First-principles data

| Crystal | Space group | System | Theory | Remark | Result |
|---|---|---|---|---|---|
| Fe2CoNiB4 | Pm | 1 + 1 superlattice | DFT (LDA) | - | magnetic moment per atom 0.16 μB per atom |
| FePt2Cu | P4/mmm | - | DFT-PBEsol | not the ground state | magnetic moment per atom 1.02 μB per atom |
| marcasite-type OsP2 | Pnnm | - | DFT-PBEsol | - | conduction-band effective mass 0.75 m0 |
| Mo4S4Se3Te | Pm | - | rev-vdW-DF2 | doubtful | conduction-band effective mass 0.71 m0 |
| ZrWN2 | P-6m2 | - | revPBE | - | D(E) averaged from about 0.4 eV below to about 0.4 eV above E_F 0.184 states/eV per atom |
| K4Cl2IBr | P2/m | 1 + 1 superlattice | PBEsol+D3(BJ) | doubtful | reciprocal of the direction-averaged inverse hole effective mass 1.232 m0 |
| YCuZnP2 | P3m1 | - | DFT (LDA) | doubtful: it includes the strain energy of another functional's geometry | formation enthalpy -0.81 eV/atom |
| TaWMo4 | Cmme | m/n superlattice, m = 2, n = 2 | LAK | - | D(E) averaged from about 0.4 eV below to about 0.4 eV above E_F 0.489 states/eV per atom |
| PtNiGe2 | Pmn21 | - | DFT (LDA) | - | D(E) averaged from about 0.4 eV below to about 0.4 eV above E_F 0.312 states/eV per atom |
| SiGeTeS3 | P1 | m/n superlattice, m = 1, n = 1 | GLLB-SC | doubtful | reciprocal of the direction-averaged inverse hole effective mass 1.683 m0 |
| ScTaO4 | Cmmm | - | DFT-PBE | - | cell volume per atom 12.2 Å³ per atom |
| Mn2CuCoSnGe | P-6m2 | 1 + 1 superlattice | PET-OMat-S (machine-learned potential) | - | cell volume per atom 14.2 Å³ per atom |